{"formula": "Li7VO6", "sg": "R3", "xc": "DFT (PBEsol)", "formation energy [eV atom⁻¹]": -2.08}